At the PBEsol level, ScNbW4 (No. 216) shows a calculated energy band gap of 0.0 eV.
According to HSE06, RbInO2 (No. 166) (using the KInO2 cell parameters) has a calculated energy band gap of 4.0 eV.
According to revTPSS, ordered BaS0.5Te0.5 (No. 160) has a calculated energy band gap of 2.6 eV.
At the LDA level, Pt2Au3 (No. 166) shows a calculated energy band gap of 0.0 eV.
According to HSE06, Co2ZrGe2 (I4/mmm) (+1.6% biaxial strain in the (110) plane) has a calculated energy band gap of 0.0 eV.
At the PBEsol+DMFT level, RuIr5 (No. 65) (under biaxial strain of +1% in the (001) plane) shows a calculated energy band gap of 0.0 eV.
At the evGW@r2SCAN level, Al5N2P3 (No. 160) shows a calculated energy band gap of 1.2 eV.
According to HSE06, Sr2Ir2AlSi (No. 99) (under biaxial strain of -3% in the (001) plane) has a calculated energy band gap of 0.0 eV.